rev-vdW-DF2 predicts that an ordered monolayer of the carboxylic acid C12H24O2 (R-COOH → RCOO* + ½ H2, R = undecyl) on pristine Ta(110) (Γ = 4.35 molecules nm⁻², 1/cell) (remark: not checked against measurements) has a φ (uncoated substrate) of 4.98 eV.
r²SCAN ΔSCF on HSE06 geometries gives an In atom (bonded to 5 O at 2.07 to 2.46 Å and 1 S at 2.68 Å; bonded to the added S; 0.9 Å into the amorphous HfO2 from the interface) at an O vacancy with added S (charge +6; 2.2 Å into the amorphous HfO2 from the interface) in a stack of amorphous HfO2 on amorphous In2O3 (remark: atoms' shifts narrowly missed their lab check; one small model of the interface; includes a wider rearrangement of the stack) an In 3d chemical shift relative to the same atom in the absence of the defect of 1.09 eV.
HISS gives an O vacancy near the interface of amorphous SiO2 on β-Ga2O3(-201) (1.7 Å into the β-Ga2O3 from interface 2, at a site bonded to 3 Ga, Fermi level at the VBM of β-Ga2O3, against O2 molecules) (remark: one site in one model; includes a wider rearrangement of the stack; not checked against measurements) a formation energy of the defect with charge q = +1 of 0.56 eV.
r2SCAN predicts that a Zn atom (bonded to 2 O and 1 H; to 4 O without the defect; 1.32 Å from the defect) at an O vacancy holding one H (charge -1; as H on metal; the missing O was bonded to 1 Ga and 3 Zn; nearest metals Zn at 1.3 Å, Ga at 1.7 Å, Zn at 2.0 Å, Zn at 2.1 Å and Zn at 3.2 Å) in amorphous Ga-Zn oxide (Ga:Zn = 1:2) (remark: such values missed their lab check; a learned potential made the glass; it may ionize in a larger cell; metals trap two of the electrons, and in HSE06 such forms are almost never as stable as charge +1) has a zinc-67 quadrupolar coupling C_Q of 13.2 MHz and a ηQ of 0.86.
ωB97M-V//PBE0-D3(BJ) gives the gas-phase reaction InH3(NCMe) → InH3 + MeCN (NCMe: acetonitrile) (remark: this method missed its lab check) a Gibbs free energy of reaction at 298 K and 1 bar of 16 kJ/mol, a Gibbs free energy of reaction at 500 K and 1 bar of -9 kJ/mol and a Gibbs free energy of reaction at 700 K and 1 bar of -35 kJ/mol.
r²SCAN+rVV10 predicts that a 3-atom Ru nanocluster on the Ge(100)-(2×1) surface whose dimer atoms are each terminated by one H (lowest energy found, reactions with the surface allowed) (remark: it reacts with the surface, and a lower structure may well be missing) has a net atomic charge summed over the cluster, Bader method of -0.85 e and an E_adh, frozen free-cluster reference (positive = bound) of 12.17 eV.
r²SCAN on HSE06 geometries gives a Tc atom occupying a Ga lattice site in hexagonal gallium nitride (charge +2, spin 1, about C3v symmetry, nucleus: N with 1 Tc at 1.90 Å and 3 Ga at 2.02 to 2.04 Å, 1.9 Å from the atom with the most spin, mean of 3 alike) (remark: in a test radical the isotropic part was over 25% off the all-electron value) an isotropic part of the nitrogen-14 hyperfine tensor of 1.12 MHz and a nitrogen-14 anisotropic hyperfine parameter (A∥ − a)/2 of -1.35 MHz.
RPBE//rev-vdW-DF2 predicts that Ta(N(CH3)2)5(NH3)(a) → Ta(N(CH3)2)5(NH2)(a) + H(a) on N-terminated epsilon-TaN(10-11) (remark: this method puts whole depositions too far uphill) has a reaction energy with each species adsorbed separately of -0.61 eV.
PBE0-D3(BJ)/SMD//B3LYP-D4 gives the aqueous cleavage of the In-As bond of In(OH)2(H2O)-AsH2 (a cluster model of InAs) by water (1 further explicit water, in pure water, hydrolysis) (remark: this method missed its lab check; the change with temperature is unreliable; the metal has fewer neighbors than in many solids, so may react far more easily than its film; the metal may hold too few waters; ωB97M-V's barriers on metals are below measured ones) a log10 k (Eyring, per bond, k in s⁻¹, 80 °C, pure water) of -1.3 and a log10 k (Eyring, per bond, k in s⁻¹, 160 °C, pure water) of -0.1.
optB88-vdW//rev-vdW-DF2 gives Cl transfer to the surface (Nb(CH3)3Cl2* → Nb(CH3)3Cl* + Cl*) on the Si-terminated NbSi2(10-12) slab with a preadsorbed H layer of 9.8 atoms nm⁻² (A = 1.53 nm²) (remark: the same calculation in rev-vdW-DF2 missed its lab check on clean surfaces' barriers; the saddle has no imaginary mode on a rigid slab; the surface itself rearranges; the layer rearranges into a higher form than its reference, and a lower one may exist) a transition-state energy relative to the gas-phase reactant of -0.48 eV and a transition-state energy relative to that on the clean surface, both referenced to the gas phase of 0.82 eV.
ωB97M-V//ωB97X-D3(BJ) predicts that gas-phase WO2Cl2 + (CH3)2NNH2 ⟶ WO2(CH3N(CH3)NH)Cl + HCl (remark: this method missed its lab check on activation energies) has a Δ‡H at 298 K (singlet PES, referenced to separated reactants) of 7.3 kJ/mol.
PBE0-D3(BJ) predicts that the gas-phase reaction SnCp2 + H2O → SnCp(OH) + CpH (remark: not checked against measurements) has an entropy of reaction at 298 K and 1 bar of 16 J/(mol K).
HSE06 gives defect complex of an oxygen vacancy and an added nitrogen atom near the a-HfO2/a-SiO2 heterointerface (model 2) (at a depth of 1.0 Å in amorphous HfO2 from interface 1) (remark: one site in one model; this method missed its lab check) a thermodynamic transition level ε(+2/0) relative to the valence band maximum of amorphous HfO2 of 1.97 eV and a thermodynamic transition level ε(0/-1) relative to the valence band maximum of amorphous HfO2 of 2.01 eV.
B2GP-PLYP-D3(BJ)//ωB97X-D3(BJ) predicts that the gas-phase dissociative ionization e⁻ + WCl5(NEt2) → WCl4(NEt2)⁺ + Cl + 2 e⁻ (remark: not checked against measurements) has a thermochemical threshold Eth(0 K) of 9.83 eV.
optB88-vdW on rev-vdW-DF2 geometries gives an ordered monolayer of the thiol C6H6S (R-SH → RS* + ½ H2, R = phenyl) on pristine Al(111) (Γ = 4.84 molecules nm⁻², 2/cell) (remark: not checked against measurements; noisy by about 0.05 eV) a φ (uncoated substrate) of 4.21 eV.
LAK on r²SCAN geometries predicts that an O atom (bonded to 2 In, 1 Ga and 1 Zn; to 1 In, 1 Ga and 1 Zn without the defect; 2.15 Å from the defect) at interstitial H (charge -1; as a hydroxyl; nearest metals Zn at 2.6 Å, Zn at 2.6 Å, In at 2.6 Å, In at 2.6 Å and Ga at 2.7 Å) in non-crystalline In–Ga–Zn oxide with [In]:[Ga]:[Zn] = 5:1:3 (remark: such values missed their lab check; a learned potential made the glass; metals trap two of the electrons, and in HSE06 such forms are almost never as stable as charge +1; includes a lasting rearrangement of the glass; the sign means little, as η is near 1) has a ¹⁷O QCC (C_Q) of -2.80 MHz.
PBEsol gives a Mg atom occupying a Ti lattice site in rock-salt titanium carbide (remark: not checked against measurements) an elastic dipole P, with Pij = P δij (positive for expansion of the host) of 4.5 eV.
HSE06 gives the Ga–Cl complex (Ga(Si)–Cl(C)) in 4H-silicon carbide (P63mc) (global-minimum configuration found for each charge state) (remark: not checked against measurements) a lowest eigenvalue of the elastic dipole tensor in charge state +1, with the Fermi level at the VBM (positive for lattice expansion) of 14.4 eV, an intermediate principal component of the defect elastic dipole in charge state +1, Fermi energy at the valence-band maximum, positive for a defect that expands the host of 23.5 eV and a largest eigenvalue of the defect force-dipole tensor at charge +1, with the Fermi level at the valence band edge (positive when the defect expands the lattice) of 26.1 eV.
r2SCAN predicts that an interstitial Be atom in tantalum diboride (TaB2) (P6/mmm) (remark: not checked against measurements; the ideal crystal is unstable in this method; it pushes an atom of B off its site) has a dissolution energy of Be, referenced to bulk Be of 4.78 eV.
LDA on PBEsol geometries gives Ni48Al12O40 with an amorphous structure (melt-quenched, aligned starting moments) (remark: its elements have begun to separate, so it may depend on the cell's size; a learned potential made the glass) a density of states at the Fermi energy N(EF) of 0.86 states/(eV atom).
r²SCAN molecular dynamics gives the recoil ejection of SiCl from the surface of initially bare Si(100), with buckled dimers (p(2×2)), then modified (added HCl: 1.7 per nm²) (kick along the outward normal to the group SiCl as a whole, which has 3 Si-Si bonds to the surface and whose Si lies 1.94 Å below the highest atom, 1.18 nm² cell at 0 K, one trajectory after a recoil of 9.443 eV) a normal component of the SiCl kinetic energy after 124 fs of 0.57 eV and a normal component of the SiCl kinetic energy after 168 fs of 0.35 eV.
r²SCAN+rVV10 on rescaled rev-vdW-DF2 geometries predicts that O diffusion toward the bulk at the Ru(10-10) surface (most weakly bound atom of a 10.1 atoms/nm² O adlayer (7 per cell), the rest remaining adsorbed, from its most stable subsurface site within 2.15 Å of the surface to its most stable site at a depth of 2.15–4.3 Å) (remark: not checked against measurements; the saddle leads to a state with another adatom moved) has an overall activation energy (no ZPE) of 2.13 eV.
PBE0-D3(BJ)//ωB97X-D3(BJ) gives gaseous Mo(OH)4 (remark: the singlet is spin-contaminated, so the true gap may be twice this) a S–T gap (E_singlet − E_triplet) of 32.1 kJ/mol.
rev-vdW-DF2 predicts that AlCp adsorbed on Al/Cu-terminated θ-CuAl2(101) has a ΔE_ZPE upon adsorption of 0.03 eV, a total net Bader charge summed over the adsorbate atoms of 0.39 e, a ΔΦ (after minus before adsorption) at one adsorbate per 1.41 nm² of -0.43 eV and a largest harmonic frequency of the adsorbed species of 3155 1/cm.